At the DFT-HSE06 level, the (10-10) surface of Mg6RhBi2 (P-62m) (7.0 Å film) (remark: doubtful: it includes the strain energy of another functional's geometry) shows a surface energy of 0.48 J/m2.
According to SG4, trigonal Ag$_2$Al$_5$Cu$_5$ (#156) has a DOS near E$_F$ (about ±0.4 eV) of 0.313 states/eV per atom.
According to PET-OMAD-S (machine-learned potential), monoclinic CNbV (#12) has a min. optical phonon freq. at Γ (imag. as negative) of 172.8 cm^-1.
At the HISS level, a neutral Sn$_{\mathrm{Zn}}$ center in monoclinic O$_8$Si$_2$SnZn$_2$ (#12) (26-atom simulation cell) (remark: doubtful) shows a theoretical maximum gap around the Fermi energy of 2.349 eV.
According to PET-OMAD-S+D3(BJ) (machine-learned potential), monoclinic Mo$_2$SSe$_5$W (#8) has a Hill shear modulus of 47.41 GPa, a VRH-averaged elastic modulus E of 117.3 GPa and an isotropic Poisson ratio (VRH) of 0.238.
According to OFR2, the (100) surface of Ca3Ag2F8 (P2/m) (20.0 Å film) (remark: doubtful: the result may owe much to the strain of another method's geometry) has a theoretical energy band gap of 2.08 eV.
At the DFT (LDA) level, orthorhombic CGe$_3$Sn$_2$ (#44) (remark: without LO-TO splitting) shows a highest phonon wavenumber at q = 0 (without LO–TO splitting) of 642 cm^-1.
According to vdW-DF-cx, the rhombohedral AgW$_6$ (10-10) surface (#148) (slab thickness = 10.3 Å) (remark: doubtful: it includes the strain energy of another functional's geometry) has a surface energy of 3.17 J/m2.
At the MVS level, the tetragonal Mo$_4$Si$_3$W (101) surface (#140) (slab thickness = 10.9 Å) shows a work function of 4.48 eV.
According to DFT (LDA), L21 InAu2Pr has a DOS near E$_F$ (about ±0.2 eV) of 3.292 states/eV per atom, an average Fermi velocity of 1.103 10⁵ m/s, a spin polarisation near the Fermi level of 83.82 % and a largest atomic spin magnetic moment of 1.984 μ_B.
According to DFT-HSE06, the monoclinic HOSeY (010) surface (#11) (slab thickness = 5.9 Å) has a theoretical minimum direct band gap of 3.477 eV.
According to OFR2, a neutral V$_{\mathrm{Ti}}$ center in tetragonal ordered Hf$_{0.5}$Ti$_{0.5}$N (#141) (vs. pure elements, 32 atoms/cell) (remark: doubtful: it includes the strain energy of another functional's geometry) has a formation enthalpy of 2.42 eV.
According to HISS, the (100) surface of Al5As3Sb2 (Imm2) (8.3 Å film) has a theoretical energy band gap of 1.91 eV.
According to DFT-HSE06, tetragonal CuPt$_9$Zn$_2$ (#123) has a DOS near E$_F$ (about ±0.4 eV) of 0.609 states/eV per atom.
At the PET-OMat-S (machine-learned potential) level, tetragonal Fe$_4$NiPt$_4$ (#139) shows a ΔH$_f$ of -0.16 eV per atom.
At the DFT-PBEsol level, a neutral V$_{\mathrm{Zn}}$ center in tetragonal AsGdOZn (#129) (32-atom simulation cell) (remark: doubtful) shows a net spin magnetic moment per cell of 55.7 μ_B and a largest atomic spin magnetic moment of 6.832 μ_B.
According to MS-PBEl, the monoclinic ordered In$_{0.8}$Ga$_{0.2}$P$_{0.4}$As$_{0.6}$ (100) surface (#5) (slab thickness = 18.7 Å) has an electron affinity (EA) of 3.53 eV.
According to r2SCAN+rVV10, the orthorhombic CoPt$_5$ (010) surface (#65) (slab thickness = 5.8 Å) has a net magnetization of 0.58 μ_B/atom.
According to DFT-PBEsol, orthorhombic Al$_3$AsPSb (#20) has a cell volume per atom of 23.9 Å³ per atom.
At the PET-OMat-S (machine-learned potential) level, monoclinic GeMnNi$_4$ (#12) shows a Hill shear modulus of 64.04 GPa, a VRH-averaged elastic modulus E of 168.8 GPa, an isotropic Poisson ratio (VRH) of 0.318, a longitudinal acoustic velocity (polycrystalline average) of 5.236 km/s, a polycrystalline shear wave velocity of 2.706 km/s and a Debye temperature from elastic wave velocities of 400.0 K.
According to DFT-r2SCAN, orthorhombic Hf$_2$Si$_3$Zr$_4$ (#38) has a Zr–neighbour distance averaged over the 11 closest atoms of 3.055 angstrom.
According to DFT-HSE06, Cs4Cu3NiAs4 (P1) (remark: doubtful: it includes the strain energy of another functional's geometry) has a mixing energy relative to CsCuAs and CsNiAs in the C2/m structure of -12.95 meV per atom.
According to DFT-PBEsol, CoNi2Cu2 (P-3m1) has a theoretical energy band gap of 0.00 eV.
At the PBEsol+DMFT level, a neutral O$_{\mathrm{i}}$ center in tetragonal O$_9$RuSr$_3$Zr$_2$ (#123) (30-atom simulation cell) shows a maximum long-time d-shell magnetic moment in the paramagnetic phase of 1.647 μ_B and a max. instantaneous d moment of 2.052 μ_B.
According to HISS, monoclinic K$_2$Li$_2$S$_4$Th (#12) has a theoretical minimum direct band gap of 3.875 eV and a direction-averaged hole mass m$_h$ (harmonic mean) of 3.620 m₀.
According to r2SCAN+SOC, monoclinic B$_6$Nb$_7$S (#5) (pair in the middle configuration) (remark: doubtful: it includes the strain energy of another functional's geometry) has a pairwise interaction energy ΔE$_{int}$ (positive = repulsive) of 0.336 eV.
According to SevenNet-l3i5 (machine-learned potential), an Ir$_{\mathrm{Mg}}$ center in orthorhombic Cu$_2$MgO$_3$ (#59) (1-in-8 replacement) has a ΔE$_{sub}$ of 5.45 eV.
According to HSE12, tetragonal Co$_4$Ga$_3$Ge (#123) has a theoretical energy band gap of 0.00 eV.
According to r2SCAN+rVV10, a Pt$_{\mathrm{Pd}}$ center in trigonal NiPdSr$_6$ (#163) (1-in-4 replacement) (remark: doubtful) has a net spin magnetic moment per cell of 0.000 μ_B.
According to DFT-HSE06, SrTa4O11 (P6322) (remark: doubtful: it includes the strain energy of another functional's geometry) has a ΔH$_f$ of -3.06 eV per atom.
According to DFT-HSE06, the (100) surface of Pb2SeTe (Pmmn) (8.8 Å film) has a surface energy of 0.20 J/m2.
According to PBEsol+D3(BJ), the trigonal Hg$_2$Se$_3$Zn (11-20) surface (#156) (slab thickness = 4.2 Å) has a VBM depth below vacuum of 5.51 eV.